1. GaN channel with a Ti₀.₉Al₀.₁O₁.₆₇N₀.₁₉ dielectric: dielectric-dependent PBE0 (remark: a learned potential made the glass) computed electronic band gap of the insulating layer 3.919 eV
2. Ca₃Ru in contact with ZrO₂: r2SCAN with HSE06 band edges (remark: a learned potential made the glass; doubtful) hole Schottky barrier 4.411 eV
3. HfN(100) on a HgCdTe₂(001) [zincblende (100)] substrate: r2SCAN+rVV10 shortest interatomic distance across the interface 2.80 angstrom, interface dipole Δ -2.14 eV
4. 4H-SiC channel with an In₀.₇Ti₀.₃O₁.₂N₀.₃ dielectric: dielectric-dependent PBE0 (remark: a learned potential made the glass) computed electronic band gap of the insulating layer 2.748 eV
5. AgGaSe₂(110)/AgInS₂(110) interface, coincidence cell 2: r2SCAN+rVV10 (remark: not checked against measurements) VBO (AgGaSe₂ relative to AgInS₂) 0.25 eV, CBO (AgGaSe₂ relative to AgInS₂) 0.27 eV
6. GaSb/In0.6875Al0.3125As on InAs(001): HSE06 + SOC CBO (In₀.₆₈₇₅Al₀.₃₁₂₅As relative to GaSb) -0.514 eV, VBO (GaSb relative to In₀.₆₈₇₅Al₀.₃₁₂₅As) 0.652 eV, computed band gap E_g of GaSb 0.610 eV, computed band gap E_g of In₀.₆₈₇₅Al₀.₃₁₂₅As 0.749 eV
7. interfacial W occupying the Ti site in the C54-TiSi₂(010)/Si(001) contact, incorporated dose: 1.35x10^14 at/cm2: r2SCAN meta-GGA (remark: an idealized interface; this method failed its lab check) change in the conduction-band Schottky barrier with dopant segregation (doped − undoped) 0.03 eV
8. ScNiSi on top of diamond(110): r2SCAN meta-GGA interfacial energy γ 3.90 J m⁻²
9. Sn(101) on a NaN₃(01-12) substrate: r2SCAN+rVV10 shortest interatomic distance across the interface 2.97 angstrom, interface dipole Δ 0.45 eV
10. 4H-SiC channel with a Si₀.₈In₀.₂O₁.₉ dielectric: r2SCAN with hybrid band edges (remark: a learned potential made the glass) VBO (4H-SiC relative to Si₀.₈In₀.₂O₁.₉) 3.006 eV
11. Y₂O₃(110) on a BP(110) substrate: r2SCAN+rVV10 work per unit area to separate the interface into two free surfaces 1.04 J m⁻², shortest interatomic distance across the interface 1.44 angstrom, interface dipole Δ -2.46 eV
12. RuAl(110) deposited on MoO₃(100): r2SCAN+rVV10 with HSE06 band edges (remark: this method failed a lab check: a barrier's change between two metals on one substrate) electron Schottky barrier 0.20 eV, hole Schottky barrier 3.00 eV